DFT results

At the WC level, Cd₄HgMgSe₅Te [Cm] shows a CBM effective mass of 0.04 m0.
According to DFT (PBEsol), lithium thioindate (LiInS₂) [R3m] has a CBM effective mass of 0.18 m0.
According to DFT (r2SCAN), Hf₂N₂Se [Immm] (remark: doubtful) has a CBM effective mass of 0.45 m0.
At the DFT (r2SCAN) level, As₂Ga₆P₃Sb [P4̄m2] shows a CBM effective mass of 0.10 m0.
At the mTASK level, O₃PtTe [P2₁/m] shows a CBM effective mass of 0.73 m0.
According to r2SCAN+SOC, Cs3Na3As2 [R-3m] has a CBM effective mass of 0.18 m0.
According to rMS-RPBEl, K2CdGeSe4 [I-4] has a CBM effective mass of 0.38 m0.
At the DFT (r2SCAN) level, KRhSSe [R3m] shows a CBM effective mass of 0.41 m0.
According to mBJ, CaGeTe₂ [R3̄m] has a CBM effective mass of 0.27 m0.
According to DFT (r2SCAN), calcium cadmium tin oxide (CaCdSn₂O₆) [Imm2] has a CBM effective mass of 0.26 m0.
At the DFT (PBEsol) level, zinc cadmium indium sulfide (ZnCd₄In₂S₈) [I4̄m2] shows a CBM effective mass of 0.15 m0.
At the r2SCAN+SOC level, potassium thallium indium chloride (K₂Tl₃InCl₆) [C2] (remark: doubtful) shows a CBM effective mass of 0.60 m0.
According to DFT (PBEsol), Cs₂K₂SSe [P4mm] has a CBM effective mass of 0.35 m0.
According to rVV10, Ca₃Cl₂IIn₃S₃ [Cm] (remark: doubtful) has a CBM effective mass of 1.11 m0.
At the DFT (LDA) level, Cd₃MgSe₃Te [P3m1] shows a CBM effective mass of 0.07 m0.
According to SCAN, cesium lanthanum selenide (CsLaSe₂) [P3̄m1] has a CBM effective mass of 0.63 m0.
According to N12, rubidium mercury indium fluoride (RbHgInF₆) [P312] has a CBM effective mass of 0.81 m0.
According to DFT (r2SCAN), potassium gold chloride (KAuCl₂) [P6₃/mmc] has a CBM effective mass of 0.70 m0.
At the DFT (r2SCAN) level, HLiTe [Ama2] (remark: doubtful: two programs disagree under PBEsol) shows a CBM effective mass of 0.57 m0.
At the DFT (r2SCAN) level, antiperovskite BrK₃O shows a CBM effective mass of 0.39 m0.
According to DFT (PBEsol), zinc aluminum tin nitride (ZnAl₂SnN₄) [Pm] has a CBM effective mass of 0.17 m0.
At the DFT (PBEsol) level, beryllium cadmium telluride (Be₂Cd₃Te₅) [I4̄m2] shows a CBM effective mass of 0.12 m0.
According to DFT (r2SCAN), potassium rhodium selenide (KRhSe₂) [P3̄m1] has a CBM effective mass of 0.37 m0.
According to DFT (r2SCAN), Y3SeS2F3 [R32] has a CBM effective mass of 0.36 m0.